Computed values

Calculations on monoclinic NiRhP₆ (C2/m, No. 12) with r2SCAN meta-GGA yield an E_f of -0.47 eV/atom.

Calculations on monoclinic Sc₂OBr₃ (C2/m, No. 12) with r2SCAN+rVV10 yield an E_f of -2.42 eV/atom.